Calculated properties

At the HISS level, tetragonal BaIrRhP2(100) surface [I-4m2, #119] (5.9 Å thick film) shows a computed VBM–CBM gap of 0.00 eV.